Calculations on Asᵢ diffusion in corundum (Al₂O₃) (path: the lowest for long-range travel, charge -1) with DFT (PBEsol) (remark: not checked against measurements) yield a migration barrier of 1.26 eV, a migration volume (positive if pressure raises the barrier) of 6.2 Å³, a slope of the migration barrier with tensile biaxial strain in the (001) plane of 22 meV/%, a slope of the migration barrier with tensile strain under uniaxial stress along [100] (minimum over orientations) of -17 meV/% and a slope of the migration barrier with tensile strain under uniaxial stress along [100] (maximum over orientations) of 26 meV/%.

With HSE06 on r²SCAN geometries, we obtain for Ga-substituted ZnO (P63mc, Zn-site dopant fraction 6.25%, dopant concentration 2.6×10²¹ cm⁻³) (non-SOC calculation, ordered array of neutral impurities, host at its undoped r2SCAN lattice constants) (remark: not checked against measurements) a band velocity relative to the undoped band's (corrected for the array's band folding, at the Fermi surface) of 1.04, a spectral weight kept by the unfolded band (at the Fermi surface) of 97 %, a share of the band on Ga (at the Fermi surface) of 5.3 % and a share of the band on the replaced atom before doping (at the Fermi surface) of 2.7 %.

Calculations on an In atom (with a share of the trapped electrons; neighbours O at 2.15, 2.17, 2.19 and 2.30 Å; nearest metal In at 2.91 Å; 2.95 Å from the defect) at interstitial H (charge -1; as a hydroxyl; nearest metals Zn at 2.5 Å, Ga at 2.5 Å, In at 2.8 Å, Zn at 2.8 Å and In at 3.0 Å) in a-InGaZnO (In:Ga:Zn = 2:2:1) with LAK ΔSCF on r²SCAN geometries (remark: not checked against measurements; a learned potential made the glass; metals trap two of the electrons, and in HSE06 such forms are almost never as stable as charge +1; without the cell's charged background, about 0.2 eV higher per unit of positive charge) yield a core-level In 3d binding-energy shift (relative to its element's mean in the defect-free film) of -0.21 eV.

Calculations on the gas-phase dissociation InH(OMe)⁺ → InH⁺ + OCH3 with ωB97M-V//ωB97X-D3(BJ) (remark: not checked against measurements) yield a dissociation energy at 0 K of 2.81 eV.

With harmonic transition-state theory on rev-vdW-DF2, we obtain for the elementary step SiClN(CH₃)₂* + * → N(CH₃)₂* + SiCl* on Si-terminated NiSi₂(111) (remark: this method missed its lab check on barriers) a log10 of the forward rate constant in s⁻¹ (200 °C) of 9.8, a log10 of the forward rate constant in s⁻¹ (300 °C) of 10.5, a log10 of the forward rate constant in s⁻¹ (400 °C) of 11.0 and a log10 of the backward rate constant in s⁻¹ (300 °C, per site at unit coverages) of 10.8.

Calculations on a C atom (in C11H24HfN3; bonded to H, 2 C and Hf; one of 5 alike) of reacted HfCp(NMe2)3 (split into C9H17HfN2 (on O) and C2H7N (with H from the slab, with no bond to the surface)) on amorphous HfO2 with 6.7 OH per nm² (coverage 0.84 per nm²) with PBEsol ΔSCF on r²SCAN+rVV10 geometries (remark: its lab check passed, but had no case like this; one small patch, and a learned potential made the glass; other products may be lower) yield a core-level C 1s binding energy (from the vacuum level of the adsorbate-free surface, calibrated to one measured line) of 288.31 eV.

Calculations on H₂S adsorbed on GaN(0001) with OH on 3/4 of the top Ga atoms and H₂O on the remaining 1/4 (molecularly adsorbed at 0.95 per nm²) with rev-vdW-DF2//r²SCAN+rVV10 (remark: not checked against measurements; the slab has an unscreened polarization field; the surface is metastable, as it has a lower form) yield an adsorption energy (negative if bound) of -0.36 eV.

Calculations on a Si dangling bond (backed by three Si) (charge -1; 0.3 Å into the Si from the Si/SiO2 interface at the channel's lower face; nearest its centre are Si at 0.0 Å, Si at 2.4 Å and Si at 2.4 Å) in a stack of HfO2/SiO2 on Si(001) (model 2) with PBEsol on HSE06 geometries (remark: atoms' shifts narrowly missed their lab check; one small model of the interface) yield an initial-state Si 2p binding-energy shift caused by the defect (one atom 3.8 Å from the defect's centre) of -0.38 eV, an initial-state O 1s binding-energy shift caused by the defect (one atom 3.9 Å from the defect's centre) of -0.15 eV, an initial-state Si 2p binding-energy shift caused by the defect (mean over 2 atoms 3.9 Å from the defect's centre) of -0.33 eV, an initial-state Si 2p binding-energy shift caused by the defect (mean over 2 atoms 4.0 Å from the defect's centre, the lower in value of 2 sorts there) of -0.34 eV, an initial-state Si 2p binding-energy shift caused by the defect (one atom 4.0 Å from the defect's centre, the higher in value of 2 sorts there) of -0.22 eV and an initial-state Si 2p binding-energy shift caused by the defect (mean over 2 atoms 4.1 Å from the defect's centre) of -0.32 eV.

Calculations on an N atom (in NH2; bonded to 2 H, and to 2 Mo of the surface; one of 2 alike) of the adsorbed product of the step N2H4 → NH2* + NH2* (N2H4 dissociates at its N-N bond) on Mo(110) (clean surface) (surface concentration Γ = 0.89 nm⁻²) with r²SCAN+rVV10 (remark: the product may have lower forms) yield a bond length N-H of 1.02 Å, a shortest bond length N-Mo (to the surface) of 2.16 Å, a longest bond length N-Mo (to the surface) of 2.18 Å and a height above the adsorbate-free surface's top heavy atom of 1.8 Å.

With r²SCAN-D4//ωB97X-D3(BJ), we obtain for the dipolar dissociation (DD) channel e⁻ + SO(OH)₂ → H⁻ + [SO₂(OH)]⁺ + e⁻ (gas phase) (parent molecule: sulfurous acid) (remark: not checked against measurements) a thermochemical threshold energy at 0 K of 12.34 eV.

With HSE06 on r²SCAN geometries, we obtain for a Zn atom (bonded to 4 O; 2.95 Å from the defect) at interstitial H (charge +1; as a hydroxyl; nearest metals Ga at 2.4 Å, Zn at 2.5 Å, Zn at 2.7 Å, Zn at 2.8 Å and Ga at 2.9 Å) in glassy InGaZnO₄ (remark: such values missed their lab check; a learned potential made the glass; includes a lasting rearrangement of the glass) a quadrupole coupling C_Q of ⁶⁷Zn of -15.2 MHz.

Calculations on the gas-phase dissociative ionization e⁻ + WOCl4(OH2) → WOCl4 + H2O⁺ + 2 e⁻ with B2GP-PLYP-D3(BJ)//ωB97X-D3(BJ) (remark: not checked against measurements) yield a thermochemical threshold energy at 0 K of 13.11 eV.

Calculations on a W atom (in Cl3W; bonded to 3 Cl, and to 4 Ru of the surface) of the adsorbed product of the step WCl4* → WCl3* + Cl* (earlier: WCl5 dissociates at its bond to Cl) on Ru(0001) (clean surface) (surface concentration Γ = 0.99 nm⁻²) with PBEsol ΔSCF on r²SCAN+rVV10 geometries (remark: not checked against measurements; the product may have lower forms; less sure for a transition metal in a compound) yield a core-level W 4f7/2 binding-energy shift (relative to W bonded to 6 F in gaseous WF6, after adding the adsorbate-free surface's work function) of -8.06 eV.

With harmonic transition-state theory on rev-vdW-DF2, we obtain for the reaction Ni(CO)4* → Ni(CO)3* + CO* on Al/Ni-terminated NiAl(110) precovered with 2.1 C2H5 per nm² (surface cell area 0.94 nm²) (remark: this method missed its lab check on clean surfaces' barriers; an adsorbed state may be short-lived; no saddle was found on the path; may be too fast, as any rise to the separated fragments isn't counted) a log10 of the forward rate constant in s⁻¹ (200 °C) of 12.8, a log10 of the forward rate constant in s⁻¹ (300 °C) of 13.0 and a log10 of the forward rate constant in s⁻¹ (400 °C) of 13.1.

With r²SCAN+rVV10 on r²SCAN geometries, we obtain for an extra Al atom in amorphous SiOₓ with x = 1.5 (charge +1, Fermi level at mid-gap, mean over cells' lowest sites) (remark: not checked against measurements; the glass is a bond-switching model) a solution energy (against bulk Al) of 1.56 eV and a solution energy (against a free Al atom) of -2.18 eV.

Calculations on an isolated system of one neutral scandium atom and one neutral rubidium atom (lowest-energy state found, ratio of the interatomic potential to the unscreened nuclear repulsion) with scalar-relativistic r²SCAN (remark: not checked against measurements) yield a screening function (0.6 Å apart) of 0.0424, a screening function (0.7 Å apart) of 0.0309, a screening function (0.8 Å apart) of 0.0228, a screening function (0.9 Å apart) of 0.0167, a screening function (1 Å apart) of 0.0122 and a screening function (1.1 Å apart) of 0.00912.

Calculations on an In atom (in C2H6In; bonded to 2 C, and to 2 O of the surface) of the adsorbed product of the step O-H* + InMe3 → O-InMe2* + CH4 on ZnO(0001) (wurtzite, hydroxylated, 5.6 bridging OH/nm²) (surface concentration Γ = 0.92 nm⁻²) with HSE06 ΔSCF on r²SCAN+rVV10 geometries (remark: not checked against measurements; the slab has an unscreened polarization field; the product may have lower forms) yield a core-level In 3d5/2 binding-energy shift (relative to In bonded to 3 C in gaseous InMe3) of -3.14 eV.

With DFT (r2SCAN), we obtain for the Si adatom on the C49-type HfSi₂(021) surface terminated by Si atoms (non-reconstructed surface) (remark: not checked against measurements; another, rearranged cut of this plane is lower; this ideal face wouldn't be stable in equilibrium) a Vineyard attempt frequency (along [100]) of 13 THz and a magnitude of the saddle's imaginary frequency (along [100]) of 2.1 THz.

Calculations on a Ta atom (bonded to 4 N at 2.13 to 2.33 Å and 1 Ta at 3.09 Å; 2.2 Å into the electrode from the electrode's outer plane) in a stack of metal-insulator-metal stack (monoclinic HfO₂(001), TaN(001) electrodes) with LAK ΔSCF on r²SCAN geometries (remark: atoms' shifts narrowly missed their lab check; one small model of the interface; the stack has a lower, rebuilt form) yield a difference of the Ta 4f binding energy from that of gaseous TaF5 (the solid's counted from the Fermi level, and the gas's from the vacuum level) of -12.27 eV and a core-level Ta 4f binding-energy shift (relative to the mean line inside the electrode) of -0.41 eV.

With PBE0-D3(BJ) on r²SCAN+rVV10 geometries, we obtain for the reaction Si-Si + HF → Si-F + H-Si of one molecule with one Si-Si bond in amorphous SiC:H with a hydrogen content of 42 at.% (simulation cell Si₄₀C₄₄H₆₀) (at a representative 2.21 Å Si–Si bond, attacked Si coordinated by 1 H, 2 C and 1 Si, leaving Si by 3 C and 1 Si at 88°, 100° and 115° to the bond) (remark: the glass is a bond-switching model; the attacked bond doesn't fully break) a calculated gap of the cell at Γ (at the transition state) of 4.28 eV and a calculated gap of the cell at Γ (in the product) of 4.15 eV.

With r²SCAN+rVV10//PBE0-D3(BJ), we obtain for the gas-phase reaction PhMe → cyclo[C(CH2)CHCHCHCHCH] + H a reaction enthalpy at 298 K of 352.1 kJ/mol.

Calculations on the aqueous cleavage of the Ge-F bond of [GeF5-F]²⁻ by OH⁻ (explicit solvation by 3 extra waters, 1 molar etchant, dissociative channel) with r²SCAN-D4/SMD//B3LYP-D4 (remark: this method missed its lab check; the change with temperature is unreliable; continuum solvation is poor at so high a charge; rough, as its top isn't a saddle) yield a log10 of the Eyring rate per bond in s⁻¹ (80 °C, 1 mol/L of etchant) of -8.9.

Calculations on interstitial nickel in 4H-SiC (4H polytype, charge +1, spin 1/2, about Cs symmetry, nucleus: C with 4 Si at 1.85 to 2.06 Å and 1 Ni at 1.90 Å, 1.9 Å from the atom with the most spin) with hybrid DFT (HSE06) yield a principal ¹³C hyperfine value (smallest in size) of 2.55 MHz, a principal ¹³C hyperfine value (middle in size) of -2.66 MHz, a principal ¹³C hyperfine value (largest in size) of 43.9 MHz and a core-polarization part of the isotropic ¹³C hyperfine coupling of -17.9 MHz.

Calculations on the F⁻ + WF₃Cl dissociation channel of isolated WF₄Cl⁻ with ωB97M-V//ωB97X-D3(BJ) (remark: not checked against measurements; a ground state's spin is unsure) yield a dissociation energy at 0 K of 4.13 eV.